Calculated properties

## Ag<sub>2</sub>ScSr (space group No. 123)
r2SCAN results
mean Bader basin volume (Sr): 20.9 Å³
mean Bader basin volume (Sc): 12.7 Å³
mean Bader basin volume (Ag): 31.6 Å³

## RbLiSe (space group P4/nmm)
r²SCAN+rVV10 results
mean Bader basin volume (Rb): 28.9 Å³
mean Bader basin volume (Li): 3.9 Å³
mean Bader basin volume (Se): 45.1 Å³

## IrCuAcO<sub>5</sub> (space group No. 2)
r²SCAN+U results
mean Bader basin volume (Cu): 10.0 Å³
mean Bader basin volume (Ac): 20.7 Å³
mean Bader basin volume (Ir): 11.3 Å³
mean Bader basin volume (O): 11.8 Å³

## Sc<sub>6</sub>GeSb<sub>2</sub>Te<sub>3</sub> (space group No. 12)
r2SCAN results
mean Bader basin volume (Sc): 12.3 Å³
mean Bader basin volume (Ge): 33.3 Å³
mean Bader basin volume (Sb): 37.8 Å³
mean Bader basin volume (Te): 38.5 Å³

## CuPd<sub>3</sub>S (space group No. 4)
r2SCAN results
mean Bader basin volume (Pd): 16.1 Å³
mean Bader basin volume (Cu): 11.4 Å³
mean Bader basin volume (S): 14.9 Å³

## IrRhV<sub>2</sub> (space group No. 38)
r2SCAN results
mean Bader basin volume (V): 9.2 Å³
mean Bader basin volume (Rh): 16.8 Å³
mean Bader basin volume (Ir): 19.0 Å³

## C<sub>13</sub>H<sub>10</sub>I<sub>2</sub>N<sub>2</sub>O (space group No. 15)
r²SCAN+rVV10 results
mean Bader basin volume (C): 10.1 Å³
mean Bader basin volume (H): 5.5 Å³
mean Bader basin volume (O): 15.9 Å³
mean Bader basin volume (N): 14.2 Å³
mean Bader basin volume (I): 45.2 Å³

## C<sub>9</sub>H<sub>10</sub>ClNO (space group No. 2)
r²SCAN+rVV10 results
mean Bader basin volume (C): 9.6 Å³
mean Bader basin volume (H): 5.7 Å³
mean Bader basin volume (O): 15.9 Å³
mean Bader basin volume (N): 13.0 Å³
mean Bader basin volume (Cl): 31.8 Å³

## AuPdNiMn (space group No. 119)
r2SCAN results
mean Bader basin volume (Mn): 10.6 Å³
mean Bader basin volume (Ni): 11.9 Å³
mean Bader basin volume (Pd): 16.3 Å³
mean Bader basin volume (Au): 18.8 Å³

## MgAg<sub>2</sub>SrF<sub>6</sub> (space group No. 14)
r2SCAN results
mean Bader basin volume (Ag): 19.3 Å³
mean Bader basin volume (Sr): 16.3 Å³
mean Bader basin volume (Mg): 4.5 Å³
mean Bader basin volume (F): 14.0 Å³

## CuInHfS3 (space group Cmcm)
r2SCAN results
mean Bader basin volume (Cu): 12.3 Å³
mean Bader basin volume (In): 26.1 Å³
mean Bader basin volume (Hf): 12.2 Å³
mean Bader basin volume (S): 25.1 Å³

## C14H8Br6 (space group P-1)
r²SCAN+rVV10 results
mean Bader basin volume (C): 9.3 Å³
mean Bader basin volume (H): 5.9 Å³
mean Bader basin volume (Br): 35.6 Å³

## Sc3AgGa12 (space group P4/mmm)
r2SCAN results
mean Bader basin volume (Sc): 11.4 Å³
mean Bader basin volume (Ag): 17.9 Å³
mean Bader basin volume (Ga): 18.4 Å³

## Zn<sub>2</sub>Au<sub>2</sub>AgSc (space group No. 164)
r2SCAN results
mean Bader basin volume (Sc): 11.0 Å³
mean Bader basin volume (Ag): 17.6 Å³
mean Bader basin volume (Au): 23.7 Å³
mean Bader basin volume (Zn): 13.3 Å³

## Ni<sub>5</sub>MnSb (space group No. 123)
r2SCAN results
mean Bader basin volume (Mn): 10.1 Å³
mean Bader basin volume (Ni): 12.2 Å³
mean Bader basin volume (Sb): 20.3 Å³

## UCuF<sub>6</sub> (space group No. 2)
r²SCAN+U results
mean Bader basin volume (Cu): 9.3 Å³
mean Bader basin volume (U): 17.2 Å³
mean Bader basin volume (F): 15.8 Å³

## In<sub>5</sub>Pd<sub>3</sub>Ca (space group No. 63)
r2SCAN results
mean Bader basin volume (Ca): 18.0 Å³
mean Bader basin volume (Pd): 26.0 Å³
mean Bader basin volume (In): 22.3 Å³

## Re<sub>4</sub>Si<sub>7</sub> (space group No. 8)
r2SCAN results
mean Bader basin volume (Re): 17.5 Å³
mean Bader basin volume (Si): 11.5 Å³

## Ga<sub>5</sub>ZnCo<sub>2</sub> (space group No. 84)
r2SCAN results
mean Bader basin volume (Co): 13.2 Å³
mean Bader basin volume (Zn): 14.2 Å³
mean Bader basin volume (Ga): 16.2 Å³

## Zn<sub>2</sub>FrHP<sub>2</sub>O<sub>8</sub> (space group No. 64)
r2SCAN results
mean Bader basin volume (Fr): 42.4 Å³
mean Bader basin volume (Zn): 10.6 Å³
mean Bader basin volume (H): 1.1 Å³
mean Bader basin volume (P): 2.9 Å³
mean Bader basin volume (O): 17.1 Å³

## PdZr<sub>6</sub>As<sub>2</sub> (space group No. 189)
r2SCAN results
mean Bader basin volume (Zr): 17.6 Å³
mean Bader basin volume (Pd): 24.7 Å³
mean Bader basin volume (As): 25.6 Å³

## Sn<sub>5</sub>Mg (space group No. 12)
r2SCAN results
mean Bader basin volume (Mg): 8.6 Å³
mean Bader basin volume (Sn): 29.5 Å³

## Y2Mo2O7 (space group I41/a)
r²SCAN+U results
mean Bader basin volume (Y): 12.3 Å³
mean Bader basin volume (Mo): 10.9 Å³
mean Bader basin volume (O): 12.9 Å³

## Zn<sub>6</sub>AuPd<sub>3</sub> (space group No. 11)
r2SCAN results
mean Bader basin volume (Pd): 17.1 Å³
mean Bader basin volume (Au): 19.5 Å³
mean Bader basin volume (Zn): 12.1 Å³